With DFT (r2SCAN), we obtain for Au_{i} in Al7BN8 (Cm) (an ordered alloy) (remark: the spin is unsure; a lower state may be missing) an Au local moment for q = -2 (PAW sphere) of 0.04 μB.